DFT results

1. Se vacancy with one F atom added, near the a-Al2O3/ML-WSe2 interface, located in the single layer of WSe2, 1.6 Å off interface #1: TASK (remark: one site in one model; one charge is only metastable; includes a wider rearrangement of the stack; the same calculation in HSE06 missed its lab check) 0/-1 transition energy above the valence-band top of single-layer WSe2 -0.35 eV